DFT results

Crystal & Functional & Maximum F–P bond distance in the adsorbate [angstrom] \\
\hline
Rh(C2H4)(PF3)2 adsorbed on Al/Rh-terminated RhAl(110) & rev-vdW-DF2 & 1.61 \\